Within GGA-PBEsol, delafossite LuAgO2 in R-3m (+1.5% uniaxial strain along [11-20], other dimensions held) is found to have a strain energy per atom of 1.689 meV per atom and an applied uniaxial stress (σ > 0 for tension) of 2.670 GPa.